TASK run on LiAlC (space group No. 216) finished: theoretical band gap = 1.46 eV
DFT-r2SCAN run on V₁₆AlSi₁₄As₁₇ (space group No. 35) finished: shear modulus = 123 GPa, Young's modulus = 291 GPa
DFT-r2SCAN run on Ga₇MoSi₈O₂₈ (space group No. 1) finished: net magnetic moment = 0.00 μB per atom
DFT-r2SCAN run on ScTiNiSi₂ (space group No. 12), (112)-oriented surface, no spin finished: surface energy = 1.89 J/m²
DFT-r2SCAN run on Mg₃Al₁₄O₂₄ (space group No. 8) finished: volume = 9.4 Å³ per atom
DFT-r2SCAN run on ordered RhIn₀.₅Al₀.₅ (space group No. 123), (001)-oriented surface finished: surface energy = 1.57 J/m²
r2SCAN+rVV10 run on Sr4Te3 (space group R-3m) finished: net magnetic moment = 0.00 μB per atom
DFT-r2SCAN run on Lu6Rh8O21 (space group C2/c) (remark: the magnetic order is undecided) finished: largest atomic moment = 0.18 μB, magnetisation = 0.03 T, size of the spin polarisation at Fermi level = 31 %, lead of parallel spins over the best other order = 0.0 meV per magnetic atom
derived from HSE06, and from the study of self-trapping (r2SCAN, with the carrier's self-interaction removed), with any spin-orbit correction run on LaV₃O₉ (space group No. 20) finished: theoretical band gap, with any spin-orbit shift, less the depth of the self-trapped hole's level = 2.81 eV
DFT-r2SCAN run on NaCoTiO₄ (space group No. 59), (010)-oriented surface, another cut, no spin (remark: may be polar) finished: surface energy = 1.35 J/m²
DFT-r2SCAN run on Cr3Si-type Mo₃Pt, (211)-oriented surface finished: surface energy = 2.82 J/m²
r2SCAN+rVV10 run on AgCuAuTaTe₄ (space group No. 111), (100)-oriented surface finished: ionization potential = 4.64 eV
DFT-HSE06 run on Mg₅Zn₂O₇ (space group No. 166) finished: formation energy = -2.40 eV per atom
HSEsol run on Li₂SrBr₄ (space group No. 91) finished: net magnetic moment = 0.00 μB per atom
HSE06 without dispersion (on r2SCAN+U+rVV10's structures) run on CuS₄O₁₃ (space group No. 2), scheme: MBD-FI, parts: layers finished: exfoliation energy in HSE06 without a dispersion term = -2.1 meV/Å²
DFT-PBEsol run on La₂SnSb₂Te₃ (space group No. 129) finished: shear modulus = 29 GPa, Young's modulus = 74 GPa